DFT results

At the r²SCAN+DMFT at 600 K with a fixed double counting, paramagnetic level, Fe3B2 [P4/mbm] (double counting: fixed, kelvin: 600) shows an energy gap from paramagnetic DMFT of 0.0 eV.
According to r²SCAN+rVV10, Mg2ZnS3 [Cc] has a formation energy per atom of -1.41 eV/atom.
At the r2SCAN meta-GGA level, a (101)-oriented surface of ordered Cs0.125Rb0.875Na2SbSe4 [I-42m] shows a surface energy γ of 0.26 J/m2.
At the r2SCAN meta-GGA level, a (110)-oriented surface of Au2TiAl [Fm-3m] shows a H adsorption energy (r2SCAN) of -0.37 eV, an E_ads of OH (r2SCAN) of -1.643 eV and a ΔE(H*) − ΔE(OH*) computed with r2SCAN of 1.27 eV.
At the the study of a magnetic slab (r²SCAN) level, Mn2VGe [Fm-3m] shows a surface enhancement of the magnetic moment of the most magnetic element of 0.34 μB.
At the r2SCAN meta-GGA level, Mn13Si3 [P4mm] shows an average vacancy-set energy of 1.31 eV.
At the HSE06 hybrid DFT level, BaIn2Se4 [Fddd] shows a formation energy per atom of -1.21 eV/atom.
At the r2SCAN meta-GGA level, Ti30Ta6C30O [P2/m] (spin polarization neglected) shows a ρ of 6.49 g cm⁻³, a cohesive energy of 7.26 eV/atom and a density of states at the Fermi level of 0.341 per eV per atom.
At the r2SCAN meta-GGA level, the (331) surface of BiGaO4 [Cmmm] shows an E_vac − E_F of 6.16 eV.
According to r2SCAN meta-GGA, a (112)-oriented surface of D022 NbAl3 has a surface energy γ of 1.83 J/m2.
According to r2SCAN meta-GGA, a (100)-oriented surface of YB6 [Pm-3m] has a surface energy γ of 2.11 J/m2.
According to r²SCAN+rVV10, cubic ZnTe has a donor level depth E_C − E_D (hydrogenic model) of 15.1 meV, a donor Bohr radius of 46.4 angstrom and a static relative permittivity ε_r screening a point charge of 10.3.
At the r²SCAN+rVV10 level, an interstitial Co atom (Co(i)) in ordered Hg0.4Cd0.4Zn0.2Te [I-4m2] (remark: may include the filling of a band) shows an E_bind (single Co interstitial) of -1.94 eV.
According to r2SCAN meta-GGA, the (010) surface of AlGe [Pbca] has a surface energy γ of 0.84 J/m2.
At the r2SCAN meta-GGA level, a (102)-oriented surface of Cu2CdGeTe4 [I-42m] shows a non-dissociative NH3 adsorption energy with the r2SCAN functional of -1.13 eV.
According to r2SCAN meta-GGA, ZrFe6Ge4 [R-3m] has a bulk modulus of 148 GPa.